formula & space group & case & method & remark & result \\
\hline
SrPd$_2$Tl & R$\bar{3}$m & no spin & r2SCAN meta-GGA & - & mean atomic volume 24 Å³/atom \\
BaZn$_2$F$_6$ & P6$_3$/mcm & - & r2SCAN meta-GGA & - & mean atomic volume 15 Å³/atom \\
CsNaPtSb$_2$ & Cmcm & - & r2SCAN+rVV10 & - & magnetic moment per atom 0.0 μB/atom \\
Cs$_5$HoTe$_4$ & Pmmn & - & DFT (PBE) & 4f moments left out & magnetic moment per atom 0.0 μB/atom \\
ordered Mg$_{0.5}$Cd$_{0.5}$S & F$\bar{4}$3m & - & r2SCAN with spin-orbit coupling & - & bandgap computed using r2SCAN with SOC 2.46 eV \\
Eu$_2$SiSe$_4$ & P2$_1$ & - & the free ion's multiplets & - & effective magnetic moment of the free f ion at 300 K 7.9 Bohr magnetons \\
RbCuNpS3 & Cmcm & - & r2SCAN meta-GGA & - & highest magnetic moment on any atom 2.98 Bohr magnetons; volume magnetization μ$_{0M}$ 0.23 T \\
Sr2Ir3Ga & P63/mmc & - & r2SCAN meta-GGA & - & calculated density 11.83 g/cc; energy of cohesion 5.01 eV per atom; density of states at the Fermi level 0.55 per eV per atom \\
La2MgHfO6 & Fm-3m & - & DFT (PBE) & - & formation energy -3.1 eV per atom \\
HgNbO$_3$ & R$\bar{3}$ & - & r2SCAN+U & - & theoretical smallest direct band-gap energy E$_g$,dir 3.19 eV \\
Sr$_2$CuO$_2$Br & R$\bar{3}$m & - & r2SCANh & - & magnetic moment per atom 0.0 μB/atom \\
VNiPt & Imm2 & - & r2SCAN meta-GGA & - & G 104 GPa; Young modulus 275 GPa \\